Calculated properties

According to r2SCAN, spinel cobalt manganite has a B0 of 154 GPa.